compound & symmetry & system & functional & result \\
\hline
AlB2-type vanadium diboride & #191 & pressure: 16 GPa & DFT-PBEsol & average DOS within approximately ±0.2 eV of the Fermi level 0.364 states/eV per atom; mean Fermi velocity ⟨v$_F$⟩ 5.381 10⁵ m/s \\
Ti$_3$PtSi$_4$ & #6 & +0.5% [010] uniaxial strain & DFT-PBE & average DOS within approximately ±0.2 eV of the Fermi level 0.644 states/eV per atom; energy relative to the unstrained structure 0.181 meV per atom; σ (uniaxial, tension positive) 0.739 GPa \\
B2 IrAl & - & pressure: 5 GPa & AM05 & average DOS within approximately ±0.2 eV of the Fermi level 0.252 states/eV per atom; mean Fermi velocity ⟨v$_F$⟩ 4.753 10⁵ m/s \\
TiOCl (titanium(III) oxide chloride) & #59 & (001) plane strained biaxially by +3%, remaining dimensions unchanged & rVV10 & average DOS within approximately ±0.2 eV of the Fermi level 0.634 states/eV per atom; mean in-plane normal stress in the tension-positive convention 5.303 GPa \\